DFT results

compound & case & functional & remark & result \\
\hline
InGaZnO4 in a low-density amorphous state at 5.24 g/cm³ & O atom (neighbours Ga at 1.85 Å (which has 4 O), Zn at 1.95 Å (4 O), In at 2.01 Å (5 O)), defect-free, quenched sample 6 & r2SCAN ΔSCF & not checked against measurements; a learned potential made the glass & O 1s XPS binding energy shift vs. the mean over O atoms in the defect-free film -0.49 eV \\
amorphous SiO2 with 4.1 OH/nm² & band of the twist of CH2 bonded to two C (one mode per cell) at the reacting site after the step O-H* + Si(nPr)(OMe)3 → O-Si(nPr)(OMe)2* + MeOH, 1.5 nm² cell & rev-vdW-DF2 & such values missed their lab check in r2SCAN+rVV10; one small patch, and a learned potential made the glass; the product may have lower forms & vibrational frequency in the harmonic approximation 1293 cm-1 \\